Computed values

- Ag(111) (clean surface), ordered monolayer of the phosphonic acid C6H2F5O3P (R-PO(OH)2 → RPO3H* + ½ H2, R = pentafluorophenyl): r2SCAN+rVV10 on rev-vdW-DF2 geometries (remark: not checked against measurements; a small difference, which magnifies errors) grafting energy per additional molecule between grafting densities of 2.78 and 3.47 nm⁻² (negative = favourable) -2.5 eV, grafting energy per additional molecule between grafting densities of 3.47 and 3.97 nm⁻² (negative = favourable) -1.9 eV